Calculated properties

PBEsol on HSE06 geometries gives a missing B atom next to a C-on-B substitution in cubic BN (charge state 0, S = 1, approximately Cs symmetry) a total boron spin population of 0.04 electrons, a total carbon spin population of 0.00 electrons and a total nitrogen spin population of 1.96 electrons.